{"formula": "3C-silicon carbide", "case": "Fe-on-C substitution, charge state +1, 1 unpaired electron, off-center Fe, resembling a vacancy-interstitial pair, phonon-carrier scattering neglected", "xc": "r²SCAN + T-matrix and Boltzmann transport", "remark": "this method missed its lab check on dopants that give free carriers; the defect's scattering is probably a little low; leaves out scattering by the defect's spin or reorientation; may not be converged in the phonon mesh", "defect concentration giving Δκ_L/κ_L,0 = −10% at room temperature [cm⁻³]": 1.7e+18, "defect concentration giving Δκ_L/κ_L,0 = −50% at room temperature [cm⁻³]": 3.6e+19}
{"formula": "C (carbon)", "sg": "Fd-3m, #227", "case": "Cd substitutional, charge state +1, 3 unpaired electrons, free-carrier scattering neglected", "xc": "HSE06 (partly with r²SCAN force constants) + T-matrix and Boltzmann transport", "remark": "the same calculation in r2SCAN missed its lab check on dopants that give free carriers; leaves out scattering by the defect's spin or reorientation; from a small supercell, whose images affect the defect strongly", "defect concentration giving Δκ_L/κ_L,0 = −10% at room temperature [cm⁻³]": 1.3e+18, "defect concentration giving Δκ_L/κ_L,0 = −50% at room temperature [cm⁻³]": 1.9e+19}
{"formula": "rutile germanium dioxide", "case": "In-on-Ge substitution, -1 charge state, excluding phonon scattering by free carriers, isotropic average", "xc": "PBEsol (partly with r²SCAN force constants) + T-matrix and Boltzmann transport", "remark": "the same calculation in r2SCAN missed its lab check on dopants that give free carriers; the defect's scattering is probably a little low", "defect concentration giving Δκ_L/κ_L,0 = −10% at room temperature [cm⁻³]": 3.4e+19, "defect concentration giving Δκ_L/κ_L,0 = −50% at room temperature [cm⁻³]": 6.1e+20}
{"formula": "ZnInGaO4", "sg": "R3m", "case": "Al on Ga's site, ordered model, neutral, averaged over directions", "xc": "PBEsol (partly with r²SCAN force constants) + T-matrix and Boltzmann transport", "remark": "the same calculation in r2SCAN missed its lab check; the real, disordered material conducts heat much less well", "defect concentration giving Δκ_L/κ_L,0 = −10% at room temperature [cm⁻³]": 4.6e+20}
{"formula": "zinc-blende GaSb", "sg": "F-43m", "case": "C on Sb's site, charge -1, no free-carrier scattering", "xc": "HSE06 (partly with r²SCAN force constants) + T-matrix and Boltzmann transport", "remark": "the same calculation in r2SCAN missed its lab check on dopants that give free carriers; the defect's scattering is probably a little low", "defect concentration giving Δκ_L/κ_L,0 = −10% at room temperature [cm⁻³]": 1.2e+19, "defect concentration giving Δκ_L/κ_L,0 = −50% at room temperature [cm⁻³]": 1.7e+20}
{"formula": "beta-silicon nitride", "case": "vacant N lattice site, 6h position of the nitrogen sublattice, defect charge +1, scattering by free carriers ignored, mean over crystal directions", "xc": "r²SCAN + T-matrix and Boltzmann transport", "remark": "this method missed its lab check on dopants that give free carriers; the defect's scattering is probably a little low; this method makes the pure crystal's conductivity far too high; a defect's relative effect may be much too large; a lower structure may have been missed; this charge state may not be the stable one", "defect concentration giving Δκ_L/κ_L,0 = −10% at room temperature [cm⁻³]": 4.3e+18, "defect concentration giving Δκ_L/κ_L,0 = −50% at room temperature [cm⁻³]": 6.7e+19}
{"formula": "zincblende gallium arsenide", "sg": "F-43m, #216", "case": "Cu interstitial, q = +1, no scattering by free electrons or holes", "xc": "HSE06 (partly with r²SCAN force constants) + T-matrix and Boltzmann transport", "remark": "the same calculation in r2SCAN missed its lab check on dopants that give free carriers; the defect's scattering is probably a little low; rough, as it relaxed to another structure than r2SCAN's; that move may be an artifact of one k-point", "defect concentration giving Δκ_L/κ_L,0 = −10% at room temperature [cm⁻³]": 4.4e+18, "defect concentration giving Δκ_L/κ_L,0 = −50% at room temperature [cm⁻³]": 1.1e+20}
{"formula": "bixbyite indium oxide", "sg": "Ia-3, #206", "case": "Na-on-In substitution, neutral defect on the C2 indium site", "xc": "r²SCAN + T-matrix and Boltzmann transport", "remark": "this method missed its lab check", "defect concentration giving Δκ_L/κ_L,0 = −10% at room temperature [cm⁻³]": 3.8e+19, "defect concentration giving Δκ_L/κ_L,0 = −50% at room temperature [cm⁻³]": 6.3e+20}